Calculated properties

Ba1 Hf1 O6 Sr1 Zr1 in #216 by MACE-MPA-0 (machine-learned potential) (remark: doubtful: the cell and its end members may not have kept one structure) => ΔH$_{mix}$ relative to BaSrHf$_2$O$_6$ (Fm$\bar{3}$m) and BaSrZr$_2$O$_6$ (Fm$\bar{3}$m) 0.424 meV/atom